Computed values

Task: estimate the DFT (PBEsol) result for InTa3B [Pm-3m].
Answer: DOS near EF (about ±0.2 eV) 1.038 states/eV per atom, isotropically averaged Drude plasma energy 3.617 eV and ρ × λ (directional average) 10.38 10⁻¹⁶ Ω m²

Task: estimate the DFT (PBEsol) result for Mn2CoFe3 [P4/mmm] (at 10 GPa) (remark: doubtful: the average over energy may be far from the value at the Fermi level itself, and can even change the other way).
Answer: DOS near EF (about ±0.2 eV) 1.263 states/eV per atom

Task: estimate the rVV10 result for Sn2HfTe6 [P-3m1] ((0001)-plane biaxial strain: +1%).
Answer: DOS near EF (about ±0.2 eV) 0.533 states/eV per atom, strain energy per atom 1.107 meV/atom and average of the two in-plane principal stresses (tension taken as positive) 0.423 GPa

Task: estimate the HSE12 result for D019 Fe3Sn [P63/mmc] (-0.5% uniaxial strain along [1-100]).
Answer: DOS near EF (about ±0.2 eV) 0.267 states/eV per atom, spin polarisation of the electronic states near the Fermi level -18.19 % and largest atomic spin magnetic moment 3.165 Bohr magnetons
When unstrained Fe3Sn (D0_19, P63/mmc) is measured, the ordered moment is 2.27 μB (for Fe, 77 K).